First-principles data

- amorphous indium gallium oxide with an atomic In:Ga ratio of 1:2, O atom (bonded to 3 In and 1 Ga; 3.18 Å from the defect) at an O vacancy (charge 0; the missing O was bonded to 2 Ga; nearest metals Ga at 1.6 Å, Ga at 1.7 Å, Ga at 2.6 Å, In at 3.3 Å and In at 3.5 Å): r²SCAN (remark: such values missed their lab check; a learned potential made the glass) ¹⁷O quadrupolar coupling constant C_Q 1.41 MHz, ηQ 0.72
- a-In–Ga–Zn–O with cation ratio In:Ga:Zn = 3:1:1, O atom (bonded to 3 In; 2.07 Å from the defect) at interstitial H (charge -1; as a hydroxyl; nearest metals In at 2.6 Å, Zn at 2.8 Å, In at 2.8 Å, In at 2.9 Å and In at 3.0 Å): HSE06 on r2SCAN geometries (remark: such values missed their lab check; a learned potential made the glass; it may ionize in a larger cell; metals trap two of the electrons, and in HSE06 such forms are almost never as stable as charge +1; includes a lasting rearrangement of the glass) ¹⁷O quadrupolar coupling constant C_Q 3.72 MHz